Formula & System & Method & Remark & ¹⁷O Fermi contact term [MHz] & Electron–nuclear dipolar coupling constant T for ¹⁷O (A∥ = A_iso + 2T) [MHz] & ¹⁷O nuclear quadrupole coupling e²Qq/h [MHz] & net unpaired spin inside the atomic Voronoi polyhedron [electrons] \\
\hline
monoclinic hafnia & substitutional Br impurity at the O site (BrO), charge +2, spin 1/2, on the O site with 3 Hf at a mean 2.08 Å, about C1 symmetry, nucleus: O with 3 Hf at 2.04 to 2.15 Å, 2.64 Å from the atom with the most spin & DD-PBE0 on HSE06 geometries & this charge is never the stable one & -7.33 & -6.23 & -0.87 & 0.035 \\